1. amorphous InGaZnO4 (quenching rate = 270 K/ps) with one O atom replaced by N, mean of the values at the individual sites: HSE06 (relaxed in HSE06) (remark: a learned potential made the glass; not checked against measurements, and a related check on crystals missed; the sites that gave a value needn't be typical) reaction energy for filling the oxygen vacancy with ½N2 (charge state 0 → -1, Fermi level at the CBM, negative if favorable) 0.15 eV, reaction energy for filling the oxygen vacancy with ½N2 (charge state +2 → -1, Fermi level at the CBM, negative if favorable) -0.04 eV